Computed values

When BN (boron nitride) (Fmm2) is calculated with r2SCAN+rVV10, the mean electron effective mass is 0.47 m_e.
We ran r2SCAN+U on U2LaO6 (P21) and found that its mean electron effective mass is 9.30 m_e.
When PaSr2CsO5 (Immm) is calculated with DFT (r2SCAN), the mean electron effective mass is 12.00 m_e.
We ran DFT (r2SCAN) on KScMo2O8 (potassium scandium molybdate) (P-3m1) and found that its mean electron effective mass is 1.40 m_e.
We ran DFT (r2SCAN) on V2PuCaO8 (I-4m2) and found that its mean electron effective mass is 16.00 m_e.
We ran r2SCAN+rVV10 on C12H6Br2Cu2FeN8 (C2/c) and found that its mean electron effective mass is 4.00 m_e.
When chalcopyrite CuGaSe2 (I-42d) is calculated with DFT (r2SCAN), the mean electron effective mass is 0.09 m_e.
When AuTlPSe2S (C2/m) is calculated with r2SCAN+rVV10, the mean electron effective mass is 0.32 m_e.